Computed values

At the PBEsol + non-self-consistent spin-orbit coupling on rescaled r²SCAN geometries level, a freestanding (110) thin film (t = 0.45 nm) of tetragonal WSi₂ (I4/mmm) (2-monolayer film, J ∥ [11̄0], 300 K) (remark: not checked against measurements) shows a ballistic conductance per width G/W at -0.2 eV relative to the Fermi level of 2.70 G₀/nm, a ballistic conductance per width G/W at -0.1 eV relative to the Fermi level of 2.68 G₀/nm, a ballistic conductance per width G/W at +0.1 eV relative to the Fermi level of 4.04 G₀/nm and a ballistic conductance per width G/W at +0.2 eV relative to the Fermi level of 4.03 G₀/nm. At the LAK + Boltzmann transport with a constant relaxation time level, tetragonal InCu₂Y₂ (P4/mbm) (at the r2SCAN equilibrium geometry) (remark: the same calculation in r2SCAN missed its lab check on Hall coefficients for a constant mean free path) shows a low-field ordinary Hall constant at 295 K for a field applied along the a direction (positive if hole-like) of 2.05 ×10⁻¹⁰ m³/C, an ordinary Hall coefficient R_0 in the low-field limit (T = 295 K, H ∥ c, negative for electrons) of 4.16 ×10⁻¹⁰ m³/C and an ordinary R_H at 295 K (low-field limit, directional average, negative if electron-like) of 2.75 ×10⁻¹⁰ m³/C. According to rev-vdW-DF2 with spin-orbit coupling, a 5-layer stack of WS2 in AbA BcB CaC AcA BaB stacking (site order: bottom to top, uppercase = anion) (remark: not checked against measurements) has an E_v(Γ) vs. top-surface vacuum level of -5.317 eV, a fraction of the VBM state localized on layer 1 from the bottom of 3 %, a fraction of the VBM state localized on layer 2 from the bottom of 19 %, a fraction of the VBM state localized on layer 3 from the bottom of 40 %, a fraction of the VBM state localized on layer 4 from the bottom of 32 % and a fraction of the VBM state localized on layer 5 from the bottom of 6 %. At the HSE06 level, Sn incorporated on the As sublattice (Sn_As) in zinc-blende AlAs (in the q = -1 charge state) shows a diagonal element of the isotropic on-site force-constant matrix of Sn of 11.7 eV/Å². According to rev-vdW-DF2, the reaction cyclo[C(CH3)CH2CHCHCHCH]* → PhMe* + H* on Mo(110) (remark: not checked against measurements) has a reaction energy for separately adsorbed reactants and products of -0.92 eV. According to ωB97M-V/SMD//B3LYP-D4, the second transition state in the aqueous oxidation of the Ge-Ge bond of Ge(GeH3)2F-GeH3 (a cluster model of germanium) by HO2⁻ (3 further explicit waters, etchant at 1 mol/L, multistep oxidation; at this point: Ge-O forms, Ge-Ge breaks and O-O breaks) has a Wiberg bond index of the Ge–Ge bond to the leaving group of 0.62, an IAO partial charge of the central Ge of 0.69 e and an IAO charge on the leaving Ge of 0.17 e. According to LC-ωPBE-D3(BJ)/SMD//B3LYP-D4, the aqueous cleavage of the Ge-O bond of Ge(GeH3)3-OH (a cluster model of germanium) by HCl (3 further explicit waters, etchant at 1 mol/L, its parts already together, direct path with no adduct) (remark: this method missed its lab check) has a reactant-complex free energy at 25 °C, referenced to the free reactants of 3.8 kJ/mol, a ΔG‡ relative to separated reactants (Ge–Cl forming, Ge–O breaking, 2 H transfers, 25 °C) of 24.2 kJ/mol and a G(product complex) − G(separated reactants) at 25 °C of -13.8 kJ/mol. According to HSE06//r²SCAN+rVV10, the reaction H(surface) + HCl(g) → Cl(surface) + H2(g) on mixed H/Cl-terminated Si(111), made from the one-H-per-top-Si-atom surface by replacing 7.8 H per nm² with Cl (1.15 nm² surface cell) (remark: r2SCAN+rVV10 missed its lab check on metals) has a mean ΔE_rxn from zero up to this coverage of -0.57 eV and a coverage-averaged reaction energy, 5.2 nm⁻² → this coverage of -0.48 eV.